Q: What does RPBE at r2SCAN's lattice give for the V_Si–Hᵢ complex in silicon (Si) (charge +1, C3v symmetry, local vibrational mode: the highest of 2, mainly a stretch of Si-H)?
A: The ω_harm (64-site cell, 1 k-point) is 2090 cm⁻¹.